{"compound": "CuCo4Se8 (001) surface", "space_group": "F-43m", "system": "4.9 Å film", "method": "vdW-DF3-opt2", "DOS near EF (about ±0.2 eV) [states/eV per atom]": 0.895}
{"compound": "HfPd2Ag", "space_group": "P4/mmm", "system": "(110) surface, 4.8 Å film", "method": "r2SCAN+SOC", "DOS near EF (about ±0.2 eV) [states/eV per atom]": 0.423}
{"compound": "GaPt3Fe (100) surface", "space_group": "C2/c", "system": "4.4 Å film", "method": "DFT-HSE06", "DOS near EF (about ±0.2 eV) [states/eV per atom]": 0.298, "spin polarization near EF [%]": -6.30, "maximum local spin moment [μ_B]": 3.741}
{"compound": "Zn4AuCa5", "space_group": "P4/mmm", "method": "DFT-PBEsol", "DOS near EF (about ±0.2 eV) [states/eV per atom]": 0.670}
{"compound": "FeYB", "space_group": "P4/nmm", "method": "rev-vdW-DF2", "DOS near EF (about ±0.2 eV) [states/eV per atom]": 1.014, "spin polarization near EF [%]": -20.24, "maximum local spin moment [μ_B]": 0.748}
{"compound": "WRu5", "system": "(10-10) film, about 8 Å thick ({11-20} on the underlying hexagonal axes), with Cu for the outermost Ru", "method": "DFT-HSE06", "DOS near EF (about ±0.2 eV) [states/eV per atom]": 0.669}
{"compound": "RhGa4", "space_group": "P-421c", "system": "(110) surface, 10.5 Å film", "method": "DFT-HSE06", "DOS near EF (about ±0.2 eV) [states/eV per atom]": 0.227}
{"compound": "AlCoGe (100) surface", "space_group": "P4/nmm", "system": "5.8 Å film", "method": "optB86b-vdW", "DOS near EF (about ±0.2 eV) [states/eV per atom]": 0.797, "spin polarization near EF [%]": -15.09, "maximum local spin moment [μ_B]": 0.244}
{"compound": "Hf2MoIn", "space_group": "P4/mmm", "method": "DFT-PBEsol", "DOS near EF (about ±0.2 eV) [states/eV per atom]": 0.561, "mean magnitude of the group velocity on the Fermi surface [10⁵ m/s]": 4.298}
{"compound": "GaPtSi", "system": "(101)-oriented film, about 10 Å thick (on the ordered crystal's own axes), with Al for the outermost Ga", "method": "DFT-r2SCAN", "remark": "doubtful", "DOS near EF (about ±0.2 eV) [states/eV per atom]": 0.449}
{"compound": "Ag3Y2Ba (110) surface", "space_group": "P4/mmm", "system": "5.2 Å film", "method": "EV93", "remark": "doubtful", "DOS near EF (about ±0.2 eV) [states/eV per atom]": 1.188}
{"compound": "Nb3Ta4 (0001) surface", "space_group": "R-3m", "system": "13.2 Å film", "method": "DFT (LDA)", "DOS near EF (about ±0.2 eV) [states/eV per atom]": 1.216}
{"compound": "Ge4C", "space_group": "C2/m", "system": "(110) surface, 3.6 Å film", "method": "AM05", "DOS near EF (about ±0.2 eV) [states/eV per atom]": 0.193}
{"compound": "TaSn2SSe5", "space_group": "Cm", "system": "sheet, 2 layers", "method": "BEEF-vdW", "DOS near EF (about ±0.2 eV) [states/eV per atom]": 0.194}
{"compound": "CoCeC2 (010) surface", "space_group": "Cc", "system": "13.0 Å film", "method": "DFT-PBEsol", "DOS near EF (about ±0.2 eV) [states/eV per atom]": 1.434}
{"compound": "Al4CuCoRu2", "space_group": "P4mm", "method": "DFT-r2SCAN", "DOS near EF (about ±0.2 eV) [states/eV per atom]": 0.436, "spin polarization near EF [%]": 11.58, "maximum local spin moment [μ_B]": 0.675}